Computed values

compound  space group  functional  result
Ra2CoB6O12  R-3, no. 148  r2SCAN+U  ΔHf -2.7 eV atom⁻¹
Sr2MgRh4Bi3  P-4m2  r2SCAN  unscreened plasma energy of the conduction electrons 3.39 eV; lowest principal unscreened plasma frequency 3.10 eV; lowest plasmon energy 11.41 eV; plasmonic figure of merit −ε′/ε″ at 633 nm 0.21; fraction of incident sunlight absorbed by an opaque specimen 44 %; visible light transmittance of a 10 nm film 35 %
ScRh2Ge  Cmcm  r2SCAN  ρλ along the worst axis 19.5 ×10⁻¹⁶ Ω m²
La4Ir2I3  P-3m1, no. 164  r2SCAN+rVV10  cell volume per atom 33 Å³ per atom
CaBi4Ti4O15  Cmc21  r2SCAN  number of electrons in occupied 2p states per O atom 5.0; normalized first moment of the occupied O 2p projected density of states about the VBM -2.43 eV
NaGaGeTe3  Cmcm, no. 63  r2SCAN+rVV10  avg. Bader charge (Na) 0.86 e; avg. Bader charge (Ga) 0.63 e; avg. Bader charge (Ge) 0.50 e; avg. Bader charge (Te) -0.66 e
PrNi5  P6/mmm, no. 191  r2SCAN  net moment of the non-4f electrons 1.85 μB per formula unit; magnetisation excluding the 4f contribution 0.26 T; P(EF) in % without 4f magnetic moments -52
MgPdAl  Pbcm, no. 57  r2SCAN  interband ε2 at 3 eV 10; interband ε2 at 5 eV 5.3
Cu3CoCr8Se16  P-4m2, no. 115  HSE06  calculated Eg 0.0 eV
Li4BeH6  Cc, no. 9  r2SCAN  E(VB) − E(VB−1) 0.00 eV
InTeS2  R-3m, no. 166  r2SCAN+rVV10  real part of the dielectric constant at a wavelength of 633 nm 6.3; imaginary part of the dielectric function at 633 nm 3.1
CoFe3Sb2(PO4)6  R3  HSE06  calculated Eg 2.7 eV
La2Ni2Ru  C2/c, no. 15  r2SCAN  number of electrons in occupied 5d states per La atom 2.4; lanthanum 5d band centre (filled states only, Fermi level at zero) -2.20 eV; number of electrons in occupied 4f states per La atom 0.2; lanthanum 4f band centre (filled states only, Fermi level at zero) -1.59 eV; number of electrons in occupied 3d states per Ni atom 8.8; nickel 3d band centre (filled states only, Fermi level at zero) -1.84 eV
YZr2Rh  P4mm, no. 99  r2SCAN  closest Zr–Rh contact distance 2.80 Å; closest Y–Rh contact distance 3.00 Å; minimum Zr–Zr interatomic distance 3.14 Å
Ag2Zn9Ga  P4/mmm, no. 123  r2SCAN  plasma frequency 8.51 eV; RMS Fermi velocity 11.8 ×10⁵ m/s; ρ0λ product 8.51 ×10⁻¹⁶ Ω m²; minimum plasma frequency 7.26 eV; ωp,max 9.07 eV; ρλ along the most favorable axis 7.64 ×10⁻¹⁶ Ω m²
Nb2RhPd  P4/mmm, no. 123  r2SCAN  avg. Bader charge (Nb) 0.97 e; avg. Bader charge (Rh) -0.98 e; avg. Bader charge (Pd) -0.96 e